| Compound | System | Method | Vacuum-referenced highest occupied level of the unreacted slab [eV] | Vacuum-referenced LUMO level of the slab prior to the reaction [eV] | Change in the slab's outward dipole per supercell on going from the initial surface to the saddle point [e Å] |
|---|---|---|---|---|---|
| α-cristobalite SiO2(101) surface with 4.9 single silanol groups/nm² | reaction O-SiH3* + MeOH → O-SiH2(OMe)* + H2 (co-reactant's ligand exchange; following O-H* + SiH3(NiPr2) → O-SiH3* + HNiPr2; the grafted Si is bonded to one O of the surface), A_cell = 1.63 nm² | r²SCAN+rVV10 | -8.12 | -1.52 | 0.21 |